At the DFT (r2SCAN) level, an O atom (neighbours Ga at 1.87 Å (which has 3 O), Zn at 1.98 Å (4 O), Zn at 2.01 Å (4 O), Zn at 2.11 Å (6 O); 2.68 Å from the defect) at an O vacancy (charge +1; the missing O was bonded to 1 In, 1 Ga and 1 Zn; nearest metals Ga at 1.7 Å, Zn at 2.1 Å, In at 2.2 Å, Zn at 2.8 Å and Zn at 3.0 Å) in non-crystalline InGaZnO$_4$ (remark: a learned potential made the glass; this form is never the stable one in HSE06) shows a net s spin on the atom (in its PAW sphere) of 0.004 electrons and a net p spin on the atom (in its PAW sphere) of 0.048 electrons.